DFT results

[r2SCAN+rVV10] As1 La8 Sb4 Te3 (R-3m): ε″ (interband, 0.5 eV) = 2.3, ε″ (interband, 0.75 eV) = 0.79, ε″ (interband, 1 eV) = 0.41, ε″ (interband, 1.25 eV) = 0.32, ε″ (interband, 1.5 eV) = 2.3, ε″ (interband, 2 eV) = 6.0
[r2SCAN+rVV10] Tl2SnClF5 (I4mm): Cl quadrupolar coupling constant CQ (absolute value) = 26.4 MHz, highest NQR transition frequency for Cl = 13.2 MHz
[DFT-r2SCAN] Cr1 O6 Os1 Rb1 (P312): electron band mass = 25.00 m_0
[r2SCAN + SOC] Ag1 Al1 O8 S2 (C2/m): valence-band spin splitting Δv = 0.00 meV, k-linear spin-splitting coefficient of the valence band = 0.00 eV Å, conduction-electron spin splitting = 0.00 meV, spin-splitting parameter α of the conduction band = 0.00 eV Å
[DFT-r2SCAN] In1 Mg4 Pt15 (P4/mmm): computed band gap in the presence of spin-orbit coupling = 0.00 eV
[DFT-r2SCAN] Al1 Co2 Lu2 (Immm): Lu 5d PDOS at EF (states/eV/Lu atom) = 0.60, Lu 4f PDOS at EF (states/eV/Lu atom) = 0.004, Co 3d PDOS at EF (states/eV/Co atom) = 0.76, Al 3p PDOS at EF (states/eV/Al atom) = 0.54
[r2SCAN+rVV10 shifted to the HSE06 gap] O8 Pb1 Se2 Tl2 (R-3m): E_onset (direct absorption, α = 1/μm) = 5.06 eV, computed optical absorption onset relative to Eg = 0.20 eV, E_onset (direct absorption, α = 10/μm) = 5.14 eV, direct-transition absorption coefficient α(589 nm) = 0.00 per μm, ideal solar cell efficiency for a 0.5 μm thick absorber with direct absorption only = 0.0 %
[r2SCAN+rVV10 shifted to the HSE06 gap] Cl3 Sb1 (Pnma): refractive index extrapolated to infinite wavelength = 2.01, ε_inf = 4.02, optical constant n at 589 nm = 2.07, long-wavelength birefringence = 0.109, double refraction for 589 nm light = 0.128, Abbe value = 21
[DFT-r2SCAN] Cl1 Cr1 La1 O4 (C2/m): Cr quadrupolar coupling constant CQ (absolute value) = 12.0 MHz, highest NQR transition frequency for Cr = 6.11 MHz, Cl-site Vzz = 2.98 ×10²¹ V/m², electric field gradient asymmetry η at the chlorine nucleus = 0.11, Cl quadrupolar coupling constant CQ (absolute value) = 5.89 MHz, highest NQR transition frequency for Cl = 2.95 MHz
[r2SCAN+rVV10] As1 Po3 Tl3 (R3m): real part of the dielectric constant at a wavelength of 633 nm = 14, Im(ε) at 633 nm = 16
[DFT-r2SCAN] Mg2 Mo1 N4 Sr1 (Pmn21): minimum molybdenum–nitrogen bond distance d_min = 1.85 Å, minimum magnesium–nitrogen bond distance d_min = 2.08 Å, minimum strontium–nitrogen bond distance d_min = 2.47 Å
[DFT-r2SCAN] Pd2 Pt9 V1 (P4/mmm): V 3d orbital occupancy per atom = 3.7, DOS-weighted average of E − EF over occupied V 3d states = -2.42 eV, Pd 4d orbital occupancy per atom = 9.3, DOS-weighted average of E − EF over occupied Pd 4d states = -2.78 eV, Pt 5d orbital occupancy per atom = 8.9, DOS-weighted average of E − EF over occupied Pt 5d states = -3.53 eV